Calculated properties

Within r2SCAN, an O atom (bonded to 2 In and 1 Ga at 1.86 to 2.16 Å) in low-density a-InGaZnO4 model with ρ = 5.24 g·cm⁻³ (quenched sample no. 6, free of defects) (remark: such values missed their lab check; a learned potential made the glass) is found to have an electric quadrupole coupling constant C_Q of the O-17 nucleus of 4.25 MHz and an asymmetry parameter η of the electric field gradient tensor of 0.89.

The reaction Ru(EtCp)2 → Ru(EtCp)* + EtCp* (Ru(EtCp)2 = bis(ethylcyclopentadienyl)ruthenium) on amorphous Ta2O5 with 4.7 OH/nm² (slab cell with a surface area of 1.27 nm²) was studied in optB88-vdW//r²SCAN+rVV10 (remark: not checked against measurements; one patch of a glass that a learned potential made; the slab has a lower form), where its energy of the adsorbed products relative to the separated reactants equals 0.82 eV.

Within r2SCAN, dissolved Fe in TiN (Fm-3m) (rich limits set by the pure elements or spontaneous vacancies, ignoring other compounds) (remark: this method missed its lab check) is found to have an activation energy for Ti-vacancy-mediated diffusion at equilibrium under Ti-rich conditions, referenced to the most stable site of 5.39 eV, an equilibrium activation energy for diffusion by the N vacancy mechanism, relative to its most stable site (Ti-rich limit) of 3.97 eV, an equilibrium activation energy for diffusion by the Ti vacancy mechanism, relative to its most stable site (N-rich limit) of 3.18 eV and an activation energy for N-vacancy-mediated diffusion at equilibrium under N-rich conditions, referenced to the most stable site of 10.61 eV.

Within r²SCAN + T-matrix and Boltzmann transport, an interstitial oxygen atom (O_i) in wurtzite GaN (#186) (defects of charge -2 at 1×10²⁰ cm⁻³, no scattering by free electrons or holes, mean over crystal directions) (remark: this method missed its lab check on dopants that give free carriers; the defect's scattering is probably a little low) is found to have a lattice contribution to the thermal conductivity at 200 K of 136 W/m-K, a lattice contribution to the thermal conductivity at 400 K of 78.0 W/m-K and a lattice contribution to the thermal conductivity at 600 K of 57.8 W/m-K.

the gas-phase dissociation ZnEt(SiMe3) → Zn(SiMe3) + C2H5 was studied in B2GP-PLYP-D3(BJ)//ωB97X-D3(BJ) (remark: not checked against measurements), where its bond dissociation energy at 0 K equals 2.62 eV.

Within optB88-vdW//rev-vdW-DF2, the (102) surface of Rh2Si (Pnma) (outer planes as cut: Rh/Rh/Rh/Si at depths of 0.0/0.4/0.9/1.1 Å, axes: 5.5 × 3.9 × 7.4 Å) (remark: not checked against measurements) is found to have a surface energy σ (at mid-range chemical potentials) of 2.1 J/m².

the reaction of the H2PO4⁻ anion with In(OH)2(H2O)–OIn(OH)2(H2O) (model compound for In2O3) that cleaves the In–O linkage in water (1 M etchant, 3 extra explicit solvent waters, competing path to the lowest found, bond from metal to incoming group forms first) was studied in ωB97M-V/SMD//B3LYP-D4 (remark: this method missed its lab check; rough, as a constrained structure stands in for a saddle; the metal has fewer neighbors than in many solids, so may react far more easily than its film; the metal may hold too few waters; ωB97M-V's barriers on metals are below measured ones; forms with a further bridge, which can be much lower, were left out), where its ΔG‡ at 25 °C (maximum rise in G from the reactants or any prior minimum) equals 46.8 kJ/mol.

a shorted capacitor of wurtzite Al0.67Sc0.33N (0001) between N-ended VN(111) electrodes (8 cation planes thick, ordered alloy with zigzag chains of the rarer cation, rock-salt VN strained to fit the film, abrupt single-domain model) was studied in PBEsol in Quantum ESPRESSO on r²SCAN+rVV10 geometries (remark: not checked against measurements; an electrode reconstructed; sensitive to spin), where its internal electric field along the film normal (positive along the polarization) equals -0.2 MV/cm.

cyclo[C(CHC)CCCHCH]* → CCHCHC(C)CHC* on Ru(0001) was studied in harmonic transition-state theory on RPBE//rev-vdW-DF2, where its base-10 logarithm of the forward reaction rate constant in s⁻¹ at 200 °C equals 12.8, its base-10 logarithm of the forward reaction rate constant in s⁻¹ at 300 °C equals 13.1, its base-10 logarithm of the forward reaction rate constant in s⁻¹ at 400 °C equals 13.1 and its lg(k_rev/s⁻¹) at 300 °C equals 5.6.

the elementary step CH2C(O)CHCCH* + * → CH2C(O)CHC* + CH* on Mo(110) was studied in rev-vdW-DF2 (remark: this method missed its lab check), where its forward activation barrier from the adsorbed reactant equals 0.91 eV.

wurtzite ZnO with Cd on 25% of the cation sites ((0001) film at -2% biaxial strain, one quasi-random Zn36Cd12O48 cell) was studied in r2SCAN (remark: the same calculation in HSE06 missed its lab check), where its computed band gap (counting any defect levels) equals 0.8 eV.

Within r²SCAN+rVV10, an inhibitor layer of chlorotrimethylsilane (bound by SiMe3Cl → SiC3H9* + Cl*) on bare (111) face of copper (0.7 molecules per nm² in a 1.48 nm² surface cell) (remark: this layer may not form) is found to have a mean surface-adsorbate Si-Cu bond length of 2.59 Å, an average Bader charge on each molecule's largest adsorbed fragment of 0.06 e and a change in the cell's dipole moment from the uninhibited surface (positive if its positive end points outward) of 0.28 e Å.

Methoxo(methyl)bis(methylcyclopentadienyl)hafnium adsorbed on SiOCH model surface of methylated a-SiO2 (2.8 Si-CH3/nm², 1.4 OH/nm²) (slab cell with a surface area of 1.45 nm²) was studied in HSE06-D3(BJ)//r²SCAN+rVV10 (remark: not checked against measurements; one patch of a glass that a learned potential made; the slab may have a lower form), where its energy change on adsorption of the intact molecule (negative if bound) equals -1.21 eV.

Within HSE06 ΔSCF on r²SCAN geometries, an O atom (neighbours Zn at 1.95 Å (which has 4 O), In at 2.08 Å (5 O), Ga at 2.15 Å (5 O), Zn at 2.18 Å (5 O)) in amorphous In-Ga-Zn oxide (In:Ga:Zn = 2:1:2) (defect-free, quenched sample 2) (remark: not checked against measurements; a learned potential made the glass) is found to have an O 1s core-level binding energy shift relative to the O average in the defect-free film of -0.72 eV.

Within HSE06, F interstitial in 1:3:6 (In:Ga:Zn) amorphous In-Ga-Zn oxide (Fermi level at the conduction band edge, relative to ½F2) (remark: a learned potential made the glass; not checked against measurements) is found to have a standard deviation of the formation energy over sites, charge state -1 of 0.32 eV.

RuBr3 (P63/mcm) was studied in RPBE//rev-vdW-DF2 (remark: not checked against measurements; has imaginary modes; open d shells are described poorly without a U), where its heat of formation at 298 K from solid ruthenium and Br2 gas at 1 bar, with harmonic phonons equals -0.254 eV atom⁻¹.

The reaction Mo(CO)6 → Mo(CO)5* + CO at a full inhibitor layer of butanoic acid (bound by nPrCOOH + NH2* → C4H7O2* + NH3; 4.3 per nm²) on NH2/NH-terminated amorphous Si3N4 (4.3 NH2/nm², 4.3 NH/nm²) (slab cell with a surface area of 1.16 nm²) was studied in optB88-vdW//r²SCAN+rVV10 (remark: not checked against measurements; its edge-sharing tetrahedra may be unusually reactive; one patch of a glass that a learned potential made; the slab has a lower form), where its transition-state energy relative to the separated reactants equals 1.79 eV, its activation barrier relative to the adsorbed state equals 2.46 eV, its inhibitor-induced shift in transition-state energy (inhibited minus uninhibited surface, each at its best site) equals 1.36 eV, its energy of the adsorbed products relative to the separated reactants equals 1.78 eV and its reaction energy between isolated reactants and isolated products equals 1.54 eV.

Within transition-state theory on r²SCAN-D4//PBE0-D3(BJ), the gas-phase reaction Sn(OtBu)4 + NH3 → Sn(NH2)(OtBu)3 + tBuOH (remark: not checked against measurements; the saddle lies below the separated products; the barrier from the reactants' complex may be much higher) is found to have a log10 k_eff (s⁻¹) per molecule at 100 Pa co-reactant pressure and 200 °C of -0.6, a log10 k_eff (s⁻¹) per molecule at 100 Pa co-reactant pressure and 300 °C of -0.1 and a log10 k_eff (s⁻¹) per molecule at 100 Pa co-reactant pressure and 400 °C of 0.3.

Within r2SCAN, sulfur on the oxygen site (SO) in MgO (#225) (spin magnetic moments of 1 and 0 μB in charge states +1 and 0, respectively) (remark: this method missed its lab check) is found to have a transition level ε(+/0) measured from the VBM of 0.11 eV and a transition level ε(+/0) measured down from the CBM of 5.58 eV.

Within HSE06, an interstitial scandium atom (Sc_i) in diamond cubic Si (#227) (spin magnetic moments of 2 and 3 μB in charge states +1 and 0, respectively) (remark: the spin is unsure; from an extrapolated curve; such barriers missed their lab check, and real ones can be far lower) is found to have an electron capture barrier E_b (classical, CCD, initial charge state q = +1) of 0.15 eV.

the gas-phase dissociative electron attachment e⁻ + MgH(OEt) → Mg(OEt) + H⁻ was studied in r²SCAN-D4//ωB97X-D3(BJ) (remark: not checked against measurements), where its 0 K thermochemical limit for the reaction equals 2.15 eV.

the gas-phase oxidative addition PtCl2(CO)2 + H2O → PtH(OH)Cl2(CO)2 was studied in PBE0-D3(BJ)//ωB97X-D3(BJ) (remark: the same calculation in ωB97M-V missed its lab check on transition metals' reaction enthalpies), where its Δ_rH(298 K) equals 201.8 kJ/mol.

Within r2SCAN, arsenic on the zirconium site (AsZr) in ZrHfO4 (#65) is found to have a nearest-neighbor As-O distance (charge state +1) of 1.88 Å and an As displacement from the ideal lattice site, charge state +1 of 0.01 Å.

Within r²SCAN-D4/SMD//B3LYP-D4 with no outer waters, 1:1 complex formation in water (SiF2(OH)2 + HF ⇄ SiF3(OH)(H2O)) (remark: not checked against measurements, and ωB97M-V/SMD's mean absolute error on binding constants is 8.1 log units) is found to have a decadic logarithm of K_eq at 25 °C of 2.0.

the gas-phase electron-impact dissociative ionization e + ZrF4(OH2) → ZrF3(OH2)⁺ + F + 2e was studied in PBE0-D3(BJ)//ωB97X-D3(BJ) (remark: not checked against measurements), where its 0 K thermochemical limit for the reaction equals 12.83 eV.

a Si DB backed by three Si atoms near the Si(001)/Al2O3 interface (0.9 Å into the Si from interface 1, the upper (001) face of Si against Al2O3, total charge 0, reaction: Si-H + H2O → Si-OH + H2) was studied in HSE06 (remark: one path at one site in one model; an end point may not be fully relaxed; not checked against measurements), where its IS energy vs. isolated neutral passivated site + H2O(g) equals 0.30 eV.

A free-standing (110) slab, 1.2 nm thick, of AlCo (#221) (6 layers of atoms, upper face decorated with ordered chlorine adatoms at an areal density of 8.9 nm⁻²) was studied in RPBE on rescaled PBEsol geometries (remark: not checked against measurements; the adsorbed atoms are so close that they probably repel and overlap), where its surface binding energy per adsorbed Cl atom with respect to ½ Cl2 (negative if favourable, not ZPE-corrected) equals -1.40 eV.

Within r²SCAN-D4//ωB97X-D3(BJ), the gas-phase ion-pair formation e⁻ + AuMe(C2H4) → Au(C2H4)⁺ + CH3⁻ + e⁻ (remark: not checked against measurements) is found to have a 0 K thermochemical limit for the reaction of 10.25 eV.

An O atom (bonded to 2 In and 1 Zn; 3.14 Å from the defect) at an O vacancy (charge +2; the missing O was bonded to 3 In; nearest metals In at 2.1 Å, In at 2.6 Å, In at 3.4 Å, In at 3.5 Å and In at 3.5 Å) in amorphous In-Zn oxide (In:Zn = 2:1) was studied in r2SCAN (remark: not checked against measurements; a learned potential made the glass; without the cell's charged background, about 0.2 eV higher per unit of positive charge; with the core hole its sign may differ), where its initial-state oxygen 1s core-electron binding energy minus its mean value in the film without defects equals 0.14 eV and its ΔE_B(O 1s, initial state) with respect to the same site in the defect-free cell equals 0.03 eV.

Within r2SCAN, titanium on the hafnium site (TiHf) in HfO2 (#29) (spin magnetic moments of 1 and 2 μB in charge states -1 and -2, respectively) (remark: this method missed its lab check) is found to have a transition level ε(-/2-) measured from the VBM of 4.36 eV and a transition level ε(-/2-) measured down from the CBM of 0.57 eV.

the gas-phase ion-pair dissociation e⁻ + SeBr2 → SeBr⁺ + Br⁻ + e⁻ was studied in PBE0-D3(BJ)//ωB97X-D3(BJ) (remark: not checked against measurements), where its 0 K thermochemical limit for the reaction equals 7.84 eV.

Within scalar-relativistic r²SCAN, an isolated neutral Ti–Pd atom pair (minimum-energy electronic state among those found) is found to have a highest occupied molecular orbital (HOMO) energy at r = 0.6 Å of -3.39 eV, a highest occupied molecular orbital (HOMO) energy at r = 0.7 Å of -3.76 eV, a highest occupied molecular orbital (HOMO) energy at r = 0.8 Å of -3.85 eV, a highest occupied molecular orbital (HOMO) energy at r = 0.9 Å of -4.01 eV, a highest occupied molecular orbital (HOMO) energy at r = 1 Å of -4.09 eV and a highest occupied molecular orbital (HOMO) energy at r = 1.1 Å of -2.88 eV.